First-principles data

With r2SCAN with HSE06 band edges, we obtain for a chlorine-for-oxygen substitution in Y₄GeO₈ in No. 62 (direct coordinates 0.12 0.25 0.78, Wyckoff symbol 4c) a (-/+) thermodynamic transition level above the valence band edge of 3.57 eV and a (-/+) thermodynamic transition level below the conduction band edge of 1.44 eV.

With r2SCAN with HSE06 band edges, we obtain for an oxygen vacancy in gittinsite (ZrCaSi₂O₇) (Wyckoff 2b, (x, y, z) = (0, 0.23, 0.5)) (remark: further charges may be stable) a (0/2+) thermodynamic transition level above the valence band edge of 3.98 eV and a (0/2+) thermodynamic transition level below the conduction band edge of 2.61 eV.

Calculations on a beryllium-for-boron substitution in Ca₃BN₃ in No. 123 with r2SCAN with HSE06 band edges yield a (-/0) thermodynamic transition level above the valence band edge of 0.05 eV and a (-/0) thermodynamic transition level below the conduction band edge of 1.28 eV.

Calculations on a copper vacancy in Al₂GaCu₃Se₆ in No. 5 (Wyckoff 2b, (x, y, z) = (0, 0.25, 0.5)) with DFT-HSE06 yield a (-/0) thermodynamic transition level above the valence band edge of 0.08 eV and a (-/0) thermodynamic transition level below the conduction band edge of 1.83 eV.

With DFT-HSE06, we obtain for a tungsten-for-indium substitution adjacent to a gallium-on-zinc antisite defect in IGZO in No. 10 (compositionally ordered alloy) a (2+/3+) thermodynamic transition level above the valence band edge of 2.33 eV and a (2+/3+) thermodynamic transition level below the conduction band edge of 0.65 eV.

With r2SCAN with HSE06 band edges, we obtain for a hydrogen interstitial in InSc₃S₆ in No. 146 a (-/+) thermodynamic transition level above the valence band edge of 2.18 eV and a (-/+) thermodynamic transition level below the conduction band edge of 0.22 eV.

Calculations on a vanadium-for-hafnium substitution in ordered Hf₀.₅Ti₀.₅O₂ in No. 2 with DFT-HSE06 (remark: further charges may be stable) yield a (3-/2-) thermodynamic transition level above the valence band edge of 4.10 eV and a (3-/2-) thermodynamic transition level below the conduction band edge of 0.85 eV.

With DFT-HSE06, we obtain for H vacancy in C12H18Br4 in Cc (site 4a at 0.39 0.4 0.06) (remark: further charges may be stable) a (0/+) thermodynamic transition level above the valence band edge of 0.94 eV, a (0/+) thermodynamic transition level below the conduction band edge of 4.42 eV, a (-/0) thermodynamic transition level above the valence band edge of 3.06 eV and a (-/0) thermodynamic transition level below the conduction band edge of 2.30 eV.

With r2SCAN+rVV10 with HSE06 band edges, we obtain for a hydrogen vacancy in C₆H₂PO₂F₅ in No. 4 (Wyck. 2a, frac. coords. 0.47 0.0 0.89) a (0/+) thermodynamic transition level above the valence band edge of 1.73 eV, a (0/+) thermodynamic transition level below the conduction band edge of 3.31 eV, a (-/0) thermodynamic transition level above the valence band edge of 2.72 eV and a (-/0) thermodynamic transition level below the conduction band edge of 2.32 eV.

With DFT-HSE06, we obtain for an oxygen vacancy adjacent to a fluorine-for-oxygen substitution in rutile germania a (+/3+) thermodynamic transition level above the valence band edge of 2.14 eV, a (+/3+) thermodynamic transition level below the conduction band edge of 1.60 eV, a (0/+) thermodynamic transition level above the valence band edge of 3.66 eV and a (0/+) thermodynamic transition level below the conduction band edge of 0.08 eV.

With r2SCAN+rVV10 with HSE06 band edges, we obtain for a sulfur vacancy in DyCsS₄ in No. 125 (remark: 4f levels left out) a (-/0) thermodynamic transition level above the valence band edge of 1.54 eV, a (-/0) thermodynamic transition level below the conduction band edge of 0.45 eV, a (2-/-) thermodynamic transition level above the valence band edge of 1.58 eV and a (2-/-) thermodynamic transition level below the conduction band edge of 0.42 eV.

With DFT-HSE06, we obtain for a nitrogen vacancy in C₆H₄N₄O₃Zn in No. 14 (Wyckoff position 4e at (0.36, 0.02, 0.89)) (remark: further charges may be stable) a (0/+) thermodynamic transition level above the valence band edge of 3.39 eV and a (0/+) thermodynamic transition level below the conduction band edge of 0.84 eV.

With r2SCAN+rVV10 with HSE06 band edges, we obtain for Li on Cd's site in CdZnSe2 in P-4m2 a (-/0) thermodynamic transition level above the valence band edge of 0.08 eV and a (-/0) thermodynamic transition level below the conduction band edge of 1.76 eV.

Calculations on a silicon-on-magnesium antisite defect in olivine-type Mg₂SiSe₄ (Wyck. 4a, frac. coords. 0 0 0) with DD-RSH-CAM yield a (+/2+) thermodynamic transition level above the valence band edge of 1.30 eV, a (+/2+) thermodynamic transition level below the conduction band edge of 2.27 eV, a (0/+) thermodynamic transition level above the valence band edge of 1.51 eV and a (0/+) thermodynamic transition level below the conduction band edge of 2.06 eV.

Calculations on a vanadium-for-gallium substitution in Ga₃O₇P in No. 160 with DFT-HSE06 yield a (+/2+) thermodynamic transition level above the valence band edge of 1.09 eV, a (+/2+) thermodynamic transition level below the conduction band edge of 4.34 eV, a (0/+) thermodynamic transition level above the valence band edge of 2.68 eV and a (0/+) thermodynamic transition level below the conduction band edge of 2.75 eV.

With r2SCAN with HSE06 band edges, we obtain for a dysprosium-for-sodium substitution in PbNaB₅O₉ in No. 14 (remark: further charges may be stable; 4f levels left out) a (+/2+) thermodynamic transition level above the valence band edge of 4.55 eV, a (+/2+) thermodynamic transition level below the conduction band edge of 1.39 eV, a (0/+) thermodynamic transition level above the valence band edge of 4.82 eV and a (0/+) thermodynamic transition level below the conduction band edge of 1.13 eV.